{"formula": "substrate-free Hf₀.₅Zr₀.₅O₂ film 5 cation layers thick, cut parallel to the (211) plane of the antipolar Pbca crystal", "case": "bare slab biaxially strained by +3%, Hf and Zr on alternating cation planes, indices based on a 10.0 × 5.2 × 5.1 Å unit cell", "xc": "PBEsol on r2SCAN+rVV10 geometries", "remark": "not checked against measurements; it may have no barrier to the lower form; only metastable", "surface energy (mean of both faces, relative to the equally strained crystal) [J/m2]": 1.27, "energy relative to the bulk monoclinic (P21/c) phase without strain [meV per cation]": 493.7, "magnitude of the difference between its faces' vacuum levels [eV]": 0.07}
{"formula": "reaction Ta((CH3)3CN)(HN(CH3)2)(NH)* → Ta((CH3)3CN)(NH)* + HN(CH3)2* on N-terminated ε-TaN(10-11)", "xc": "optB88-vdW//rev-vdW-DF2", "remark": "this method puts whole depositions too far uphill", "reaction energy (each species adsorbed separately) [eV]": 0.04}
{"formula": "clean (0001)-oriented α-Al₂O₃ surface", "case": "F atom (bonded to S; F-S 1.60 Å) of intact adsorbed SF4, adsorbed at an areal density of 0.73/nm²", "xc": "PBEsol ΔSCF on r2SCAN+rVV10 geometries", "remark": "its lab check passed, but had no case like this; partly dissociated, with a bond stretched by over 18%; at best metastable, as a reacted form is lower; less sure, as electrons probably drifted into a level that the hole pulls down", "core-level F 1s binding energy (from the vacuum level of the adsorbate-free surface, calibrated to one measured line) [eV]": 692.51}
{"formula": "antipolar orthorhombic Pbca ZrO₂ with a tin cation fraction of 6.25%", "case": "epitaxially strained to the (001) plane of the polar phase at -2% biaxial strain, in its own lowest-energy orientation, single Zr₃₀Sn₂O₆₄ SQS", "xc": "DFT-PBEsol", "remark": "not checked against measurements", "shortest edge of the pseudocubic cell [Å]": 4.947, "middle edge of the pseudocubic cell [Å]": 5.158, "longest edge of the pseudocubic cell [Å]": 5.250}
{"formula": "NbP", "sg": "I41md", "case": "NbAs-type structure, in tension along [001], other stresses relaxed", "xc": "DFT-r2SCAN", "transverse strain (along [100], at 15% tensile strain) [%]": -3.4, "transverse strain (along [100], at 17.5% tensile strain) [%]": -3.9, "transverse strain (along [100], at 20% tensile strain) [%]": -4.3, "transverse strain (along [100], at 22.5% tensile strain) [%]": -4.7, "transverse strain (along [100], at 25% tensile strain) [%]": -5.1, "transverse strain (along [100], at 27.5% tensile strain) [%]": -5.5}
{"formula": "amorphous InGaZnO_x (In/Ga/Zn molar ratio 2/3/1)", "case": "O atom (neighbours Ga at 1.83 Å (which has 5 O), Ga at 1.96 Å (5 O), In at 2.26 Å (5 O)), quench 1, defect-free, rearranged to lower energy, 1 eV broadening, energies calibrated to expt. ZnO peak", "xc": "LAK with a full core hole on r2SCAN geometries", "remark": "not checked against measurements; a learned potential made the glass", "peak cross-section of the O K-edge absorption (1st of 2 peaks) [Mb]": 0.97, "peak cross-section of the O K-edge absorption (2nd of 2 peaks) [Mb]": 1.21}
{"formula": "Mo(110)/amorphous Al₂O₃/Mo(110) with an excess of 6.2 O atoms nm⁻²", "case": "O atom (bonded to 3 Al at 1.73 to 1.90 Å; bonded to the added Al; 2.8 Å into the amorphous Al2O3 from the electrode's outer plane) at Al on Mo's site (1.0 Å outside the electrode's outer plane) in a stack", "xc": "LAK ΔSCF on r2SCAN geometries", "remark": "atoms' shifts narrowly missed their lab check; one small model of the interface; the stack has a lower, rebuilt form; the shift's zero is unsure by a few tenths of an eV", "core-level O 1s binding-energy shift (relative to the mean line 3 to 5.5 Å from the metal in the amorphous Al2O3 without the defect) [eV]": -0.42}
{"formula": "wurtzite BeO", "sg": "P63mc", "case": "Fe on Be's site", "xc": "DD-RSH-CAM", "remark": "less sure for a partly filled d or f shell; the host's gap may be too wide; this method missed its lab check", "transition level above valence band (+1/0) [eV]": 5.10, "transition level below conduction band (+1/0) [eV]": 6.57, "transition level above valence band (0/-1) [eV]": 9.05, "transition level below conduction band (0/-1) [eV]": 2.61, "transition level above valence band (-1/-2) [eV]": 10.79, "transition level below conduction band (-1/-2) [eV]": 0.88}
{"formula": "InGaZnO₄", "sg": "No. 10", "case": "(V_O–Zn_Ga) defect complex, Ga and Zn ordered in rows, charge 0, spin 1/2, on the O site with 2 Ga and 2 Zn at a mean 1.99 Å, about Cs symmetry, nucleus: Zn with 4 O at 1.97 to 2.21 Å, with the most spin, mean of 2 alike", "xc": "r2SCAN on HSE06 geometries", "remark": "this charge is never the stable one; the isotropic part lacks core polarization", "isotropic ⁶⁷Zn hyperfine coupling a [MHz]": 178, "axial ⁶⁷Zn hyperfine coupling b (A∥ = a + 2b) [MHz]": 6.44}
{"formula": "dissociation of [La(C₂O₄)(H₂O)₇]⁺ into [La(C₂O₄)(OH)(H₂O)₅], H₂O and H⁺ in water", "case": "ligand, in any protonation state: oxalate", "xc": "LC-ωPBE-D3(BJ)/SMD//B3LYP-D4 with no outer waters and a literature proton hydration energy", "remark": "the same calculation in ωB97M-V/SMD missed its lab check; the method's mean absolute error on like measurements is 4.1 log units", "pKa at 25 °C": 14.8}
{"formula": "hydroxyl-covered anatase TiO₂(001) with a terminal OH density of 4.7 × 10¹⁴ cm⁻²", "case": "surface Ti atom (bonded to 6 O; 1.4 Å below the adsorbate-free surface's top heavy atom) beside intact adsorbed HfI4, adsorbed at an areal density of 0.78/nm²", "xc": "r2SCAN on r2SCAN+rVV10 geometries", "remark": "the real surface's full reconstruction is left out; less sure, as electrons probably drifted into a level that the hole pulls down", "Bader charge of Ti (with the core hole, counting its charge) [e]": 2.10}
{"formula": "step Ru(c-CH₂CHCHCHCHCH)(C₆H₆)(ad) → Ru(C₆H₆)(ad) + c-CH₂CHCHCHCHCH(ad) at the Al/Ru-terminated (110) face of RuAl", "xc": "optB88-vdW//rev-vdW-DF2", "remark": "the same calculation in rev-vdW-DF2 missed its lab check; an adsorbate's ring lies on the surface, and has nearly left its metal", "activation barrier from the adsorbed reactant [eV]": 0.39}
{"formula": "Pt₂Al₃", "sg": "No. 164", "case": "N at a vacancy of Pt near Pt on Al's site, replacing one 1a Al atom", "xc": "LAK + defect scattering theory", "remark": "not checked against measurements", "residual resistivity in the dilute limit (averaged over directions) [μΩ cm per at.%]": 59.8}
{"formula": "gas-phase ligand exchange Rh(C2H4)2(acac) + GeH4 → RhH(C2H4)2 + GeH3OC(CH3)(CHC(CH3)(O))", "case": "acac: acetylacetonate", "xc": "ωB97X-D3(BJ)", "transition-state entropy at 298 K and 1 bar (relative to the separated reactants, singlet path, step 2 of 2) [J/(mol K)]": -146.0, "zero-point contribution to the transition-state enthalpy (relative to the separated reactants, singlet path, step 2 of 2) [kJ/mol]": 5.5}
{"formula": "CH₃OH* dissociation to CH₃* + OH* on Mo₅Si₃(110)-Si", "xc": "r2SCAN+rVV10//rev-vdW-DF2", "remark": "the same calculation in rev-vdW-DF2 missed its lab check; a structure isn't fully relaxed", "activation barrier from the adsorbed reactant [eV]": 0.90, "energy of the transition state relative to the gas-phase reactant [eV]": 0.12}
{"formula": "amorphous InGaZnO_x (In/Ga/Zn molar ratio 1/3/2)", "case": "O atom (bonded to 2 Ga; 3.43 Å from the defect) at an O vacancy (charge 0; the missing O was bonded to 2 In and 1 Ga; nearest metals In at 1.3 Å, In at 1.8 Å, Ga at 2.9 Å, Zn at 3.3 Å and Zn at 3.5 Å)", "xc": "LAK on r2SCAN geometries", "remark": "such values missed their lab check; a learned potential made the glass", "quadrupole coupling C_Q of ¹⁷O [MHz]": -4.58}